Crystal  Theory  Remark  Result
isolated Cu adatom at an Zn-alloyed B-type step edge on Cu(111) (Zn in alternate edge sites)  transition-state theory on RPBE with r2SCAN+rVV10's prefactor  the same calculation in r2SCAN+rVV10 missed its lab check on barriers; the added element's arrangement is assumed; the prefactor is assumed, and may be tenfold off  interlayer mass-transport rate per path, exchange mechanism, downward, at 25 °C 1.3e+10 s⁻¹; interlayer mass-transport rate per path, exchange mechanism, downward, at 100 °C 3.5e+10 s⁻¹
isolated Ir adatom at an Mn-alloyed B-type step edge on Ir(111) (Mn in alternate edge sites)  transition-state theory on RPBE with PBEsol's prefactor  the same calculation in r2SCAN+rVV10 missed its lab check on barriers; the adatom is metastable, as it's lower once it enters or rearranges the surface; the added element's arrangement is assumed; the prefactor is assumed, and may be tenfold off  interlayer mass-transport rate per path, exchange mechanism, downward, at 25 °C 8e+07 s⁻¹; interlayer mass-transport rate per path, exchange mechanism, downward, at 100 °C 6.4e+08 s⁻¹; interlayer mass-transport rate per path, exchange mechanism, downward, at 250 °C 6.9e+09 s⁻¹; interlayer mass-transport rate per path, exchange mechanism, downward, at 400 °C 2.6e+10 s⁻¹